[DFT-HSE06] phosphorus diffusion hop along Si³⁺-O-Si³⁺ bridge 36 (∠Si-O-Si = 152°) in model A of the SiO2/Si(111) interface: formation energy (reference: atom in c-Si) = 3.20 eV, reaction energy of the hop = -0.101 eV, Em = 1.41 eV
[PET-MAD (a learned potential)] Ge hopping along Si²⁺-O-Ge(for Si³⁺) at a Si(001)/SiO2 interface, model A (across 20: Si-O-Si 147°): formation energy (reference: atom in c-Si) = 3.30 eV, reaction energy of the hop = -0.959 eV
[PET-MAD (a learned potential, unrelaxed)] Al for Ge in the film (site 4, with 2 Ti, 3 Ge and 1 Si as neighbours) at a contact of amorphous Ti0.33(Si,Ge)0.67 on Si0.5Ge0.5, sample 4: E_seg relative to the bulk = -0.545 eV
[ωB97M-V (Psi4)] reaction in which GeH(NH2) inserts into the bond between H3C and SiH3: insertion barrier height = 148.38 kJ mol⁻¹, energy of reaction = -55.84 kJ mol⁻¹
[PET-MAD (a learned potential, unrelaxed)] Se for Si in plane 2 (site 2, with 2 Ti and 3 Si as neighbours) at a contact of amorphous Ti0.50Si0.50 on Si, sample 14: E_seg relative to the bulk = -0.698 eV
[HSE06 (PySCF)] reaction in which SiH2 inserts into the bond between H3Si and OH: entrance-channel well depth = 61.38 kJ mol⁻¹, insertion barrier height = -45.71 kJ mol⁻¹, energy of reaction = -229.19 kJ mol⁻¹
[BEEF-vdW (Quantum ESPRESSO, free layers: 2, layers: 4)] oxygen on +8.5%-strained Pt_ML/Re/Ru(0001): O adatom adsorption energy (1/4 ML) = -0.898 eV, ΔE_ads(O, 1/4 → 1/2 ML) = -0.256 eV, differential O adsorption energy from 1/2 to 1 ML = 0.744 eV, vertical vibrational frequency of oxygen at a coverage of 1/4 monolayer = 423 cm-1
[PET-MAD (a learned potential)] a Σ3(111) grain boundary in Rh with S for its roomy atom and P for its tight atom, in a 2-fold cell: grain boundary segregation energy per defect = -1.14 eV, GB energy = -2.86 J/m², excess free volume = 1.90 angstrom
[PET-MAD (a learned potential)] (10-13) ruthenium grain boundary decorated with an interstitial O atom in void 1 and a substitutional S atom on the dilated lattice site: grain boundary segregation energy per defect = -0.958 eV, GB energy = -0.755 J/m², excess free volume = 0.966 angstrom
[LDA (CP2K, unrelaxed, basis: double-ζ polarised, mesh ang: 28, transmission mesh ang: 130)] Σ = 17 (410) CSL boundary in copper whose large-volume site is occupied by a substitutional sulfur impurity: resistance-area product = 0.5492 fΩ m²
[PET-MAD (a learned potential)] Σ5(210) grain boundary in Cu (structure 2): GB energy = 1.06 J/m², excess free volume = 0.285 angstrom
[HSE06+SOC] As_Si in the film at the a-Ti0.62Si0.38/Si interface (sample 1, site 9, neighbors: 7 Ti, 1 Si): E_seg relative to the bulk = -1.11 eV, ΦBn shift = -0.0784 eV
[HSE06 (VASP, free layers: 2, k points: 12, layers: 4)] O_ads on (111)-oriented Ag: O adatom adsorption energy (1/4 ML) = 0.16 eV, ΔΦ at 1/4 ML = 1.4 eV
[r2SCAN (VASP, relaxed, spin orbit: False)] Sb dopant occupying void site 1, surrounded by 1 Ti and 8 Si atoms, in the film of amorphous-Ti0.50Si0.50-on-Si contact sample 1: E_seg relative to the bulk = -0.398 eV, ΦBn shift = 0.000826 eV, dopant-induced volume change = 17.6 Å³
[LDA (CP2K, on a learned potential's structure)] a Σ19(116) grain boundary in Cu with C in hole 1 and C for its roomy atom: resistance-area product = 0.3857 fΩ m²
[r2SCAN (VASP, relaxed)] substitutional P on Si site 1 (3 Ge and 1 Si neighbors) in layer 3 of the a-Ti0.50(Si,Ge)0.50/Si0.5Ge0.5 interface (sample 4): E_seg relative to the bulk = -0.501 eV, ΦBn shift = -0.272 eV, dopant-induced volume change = 6.44 Å³